Simulation summary

We ran r2SCAN on Zr at the Σ3 (112)[1-10] symmetric tilt grain boundary of bcc Mo (most stable site, one solute atom per 0.73 nm²) and found that its shortest Zr-Mo distance from the solute is 2.79 Å, its Bader charge of the Zr solute is 1.23 e and its Voronoi volume of the Zr solute is 17.1 Å³.